Simulation summary

Formula  Case  Functional  Remark  Transition level above valence band of Si (+2/+1) [eV]  Transition level below conduction band of Si (+2/+1) [eV]  Transition level above valence band of amorphous SiO2 (+2/+1) [eV]  Transition level below conduction band of amorphous SiO2 (+2/+1) [eV]
an O vacancy near the interface of SiO2 on Si(001) (model 3)  5.6 Å into the amorphous SiO2 from interface 1, at a site bonded to 2 Si  DFT-HSE06  one site in one model; a metastable level; not converged with the cell's size; this method missed its lab check  0.08  1.05  3.85  3.62